DFT results

gaseous Ni(SiClF2)Cl by PW6B95-D3(BJ)//ωB97X-D3(BJ) -> S–T gap (E_triplet − E_singlet) 17.1 kJ mol⁻¹
gaseous RhH(PH2)Cl3 by PBE0-D3(BJ)//ωB97X-D3(BJ) (remark: a ground state's spin is unsure; a species has a lower, rearranged form) -> S–T gap (E_triplet − E_singlet) -8.0 kJ mol⁻¹